When TlInGaI3 (P21/m, No. 11) (gap: HSE06, wavelength: 589, thickness: 500) is calculated with r2SCAN with independent particles and HSE06's gap, at long wavelengths, the long-wavelength refractive index (IPA) is 2.77 and the long-wavelength birefringence in the independent-particle approximation is 0.082.

We ran r2SCAN with independent particles and HSE06's gap, at long wavelengths on NaScTi2O6 (R-3, No. 148) (gap: HSE06, wavelength: 589, thickness: 500) and found that its long-wavelength refractive index (IPA) is 1.93 and its long-wavelength birefringence in the independent-particle approximation is 0.304.

When Pb4MgSeS4 (I4/m, No. 87) (gap: HSE06, wavelength: 589, thickness: 500) is calculated with r2SCAN+rVV10 with independent particles and HSE06's gap, at long wavelengths, the long-wavelength refractive index (IPA) is 3.34 and the long-wavelength birefringence in the independent-particle approximation is 0.020.

In the lab, SrTiO3 (Pm-3m) shows a refractive index of 2.4028 (at 600 nm). In the lab, SrTiO3 (phase not stated) shows a size of the birefringence of 0.0024 (single crystal, fully 18O-substituted, approximate low-temperature maximum, under 1.40 kV/cm along [110], rotating analyzer). We ran r2SCAN with independent particles and G0W0's gap, at long wavelengths on SrTiO3 (R-3c, No. 167) (gap: G0W0, wavelength: 193, thickness: 500) and found that its long-wavelength refractive index (IPA) is 2.20 and its long-wavelength birefringence in the independent-particle approximation is 0.002.

We ran r2SCAN with independent particles and r2SCAN's gap, at long wavelengths on CaLu2O4 (Pnma) (gap: own, wavelength: 589, thickness: 500) and found that its long-wavelength refractive index (IPA) is 2.03 and its long-wavelength birefringence in the independent-particle approximation is 0.045.

When inverse spinel NiMn2O4 (P4122, No. 91) (gap: HSE06, wavelength: 589, thickness: 500) is calculated with r2SCAN+U with independent particles and HSE06's gap, at long wavelengths, the long-wavelength refractive index (IPA) is 2.48 and the long-wavelength birefringence in the independent-particle approximation is 0.029.

We ran r2SCAN+rVV10 with independent particles and G0W0's gap, at long wavelengths on NaGaAs4 (Pnma, No. 62) (gap: G0W0, wavelength: 589, thickness: 30) and found that its long-wavelength refractive index (IPA) is 3.25 and its long-wavelength birefringence in the independent-particle approximation is 0.266.

We ran r2SCAN with independent particles and HSE06's gap, at long wavelengths on YAu8Sc7S16 (Pm) (gap: HSE06, wavelength: 589, thickness: 500) and found that its long-wavelength refractive index (IPA) is 2.77 and its long-wavelength birefringence in the independent-particle approximation is 0.335.

When Cr2O4F (P4/n, No. 85) (gap: HSE06, wavelength: 193, thickness: 500) is calculated with r2SCAN with independent particles and HSE06's gap, at long wavelengths, the long-wavelength refractive index (IPA) is 2.36 and the long-wavelength birefringence in the independent-particle approximation is 0.399.

When KInSe (Pmn21, No. 31) (gap: HSE06, wavelength: 589, thickness: 500) is calculated with r2SCAN+rVV10 with independent particles and HSE06's gap, at long wavelengths, the long-wavelength refractive index (IPA) is 2.58 and the long-wavelength birefringence in the independent-particle approximation is 0.231.

When RbTe2O6 (R-3m, No. 166) (gap: HSE06, wavelength: 589, thickness: 500) is calculated with r2SCAN with independent particles and HSE06's gap, at long wavelengths, the long-wavelength refractive index (IPA) is 2.23 and the long-wavelength birefringence in the independent-particle approximation is 0.261.

We ran r2SCAN+rVV10 with independent particles and r2SCAN+rVV10's gap, at long wavelengths on K18Pr16Se3S32 (P2) (gap: own, wavelength: 589, thickness: 500) and found that its long-wavelength refractive index (IPA) is 2.29 and its long-wavelength birefringence in the independent-particle approximation is 0.230.

When Pt2GaSbS2 (P21, No. 4) (gap: G0W0, wavelength: 248, thickness: 500) is calculated with r2SCAN with independent particles and G0W0's gap, at long wavelengths, the long-wavelength refractive index (IPA) is 4.13 and the long-wavelength birefringence in the independent-particle approximation is 0.158.

We ran r2SCAN with independent particles and PBE0's gap, at long wavelengths on Ra2LuTaO6 (Fm-3m, No. 225) (gap: own, wavelength: 266, thickness: 500) and found that its long-wavelength refractive index (IPA) is 1.99 and its long-wavelength birefringence in the independent-particle approximation is 0.000.

When Zn2Al3SiAsTe7 (Pm, No. 6) (gap: HSE06, wavelength: 193, thickness: 500) is calculated with r2SCAN with independent particles and HSE06's gap, at long wavelengths, the long-wavelength refractive index (IPA) is 2.82 and the long-wavelength birefringence in the independent-particle approximation is 0.025.

We ran r2SCAN+U with independent particles and HSE06's gap, at long wavelengths on MnPdO4 (Fdd2, No. 43) (gap: HSE06, wavelength: 193, thickness: 500) and found that its long-wavelength refractive index (IPA) is 3.15 and its long-wavelength birefringence in the independent-particle approximation is 0.151.